DFT-HSE06 predicts that a BGd3O3S3(001) slab [P-1] (terminated by S over S and Gd, from the bulk band edges) has a conduction band minimum below the vacuum level of 4.53 eV.

DFT-r2SCAN predicts that a FGdO(0001) slab [R-3m] (terminated by F over Gd, from the bulk band edges) has a conduction band minimum below the vacuum level of 1.77 eV.